Formula & Space group & System & Functional & Distance of the fluorine atom from its nominal lattice position [Å] \\
\hline
C & Fd-3m & F on C's site, charge +1 & r2SCAN & 0.32 \\
4H-SiC & P63mc & F on C's site, 4H polytype, hexagonal (h) C site, charge +1, F relaxed off the site & r2SCAN & 0.79 \\